Compound  Method  Remark  Hopping diffusion barrier in the easiest direction [eV]  Barrier for exchange with a surface atom [eV]
single Ti adatom on the Cu(100) surface  RPBE  the same calculation in r2SCAN+rVV10 missed its lab check on barriers  0.446  0.613